Calculated properties

Crystal, Symmetry, System, Method, Result
Y2SSe2, Immm, on the lattice of Sc2SSe2, DFT (r2SCAN), mean distance to the nearest neighbour 2.664 Å; mean distance from the Y site to its 6 nearest neighbours 2.707 Å
CdBeO₂, I4̄2d, "+2% uniaxial strain along [100], other dimensions held", DFT (r2SCAN), mean distance to the nearest neighbour 1.815 Å; shortest distance from Cd to its first shell of neighbours 2.237 Å; longest distance from Cd to its first shell of neighbours 2.248 Å
primitive-mixed CuAu SnZnCu₂S₄, -, "-3.6% biaxial strain in the (001) plane, other dimensions held", DFT (r2SCAN), mean distance to the nearest neighbour 2.264 Å; shortest distance from Sn to its first shell of neighbours 2.396 Å; longest distance from Sn to its first shell of neighbours 2.396 Å
ZrRhPt, P63/mmc, on the lattice of TiRhPt, DFT (r2SCAN), mean distance to the nearest neighbour 2.574 Å; mean distance from the Zr site to its 11 nearest neighbours 2.730 Å
ScGaN2, P4/nmm, on the lattice of ScInN2, hybrid DFT (HSE06), mean distance to the nearest neighbour 2.104 Å; mean distance from the Ga site to its 6 nearest neighbours 2.223 Å
Na2Li2CaP2, R-3m, "-2.4% uniaxial strain along [1-100], other dimensions held", DFT (r2SCAN), mean distance to the nearest neighbour 2.674 Å; shortest distance from P to its first shell of neighbours 2.473 Å; longest distance from P to its first shell of neighbours 2.520 Å
Sc3GaAlN5, R3m, "+3% uniaxial strain along [0001], other dimensions held", DFT (r2SCAN), mean distance to the nearest neighbour 2.025 Å; shortest distance from N to its first shell of neighbours 1.921 Å; longest distance from N to its first shell of neighbours 2.169 Å
CuCo₃W₂, R3̄m, on the lattice of Nb2Co3Cu, DFT-PBEsol, mean distance to the nearest neighbour 2.483 Å; mean distance from the W site to its 16 nearest neighbours 2.806 Å
Zr2WGe2Si4, C222, on the lattice of Ta2WGe2Si4, DFT (r2SCAN), mean distance to the nearest neighbour 2.576 Å; mean distance from the Zr site to its 14 nearest neighbours 2.867 Å
Au₃Zr₂Al, P4/mmm, on the lattice of MgZr2Au3, DFT-PBEsol, mean distance to the nearest neighbour 2.864 Å; mean distance from the Al site to its 12 nearest neighbours 2.851 Å
Sn₂ZnMo₃V₆, Immm, on the lattice of V6Mo3Al2Zn, DFT (r2SCAN), mean distance to the nearest neighbour 2.576 Å; mean distance from the Sn site to its 8 nearest neighbours 2.677 Å
Mg₄CdS₄Se, I4̄m2, "-4.5% biaxial strain in the (110) plane, other dimensions held", DFT (r2SCAN), mean distance to the nearest neighbour 2.402 Å; shortest distance from S to its first shell of neighbours 2.378 Å; longest distance from S to its first shell of neighbours 2.473 Å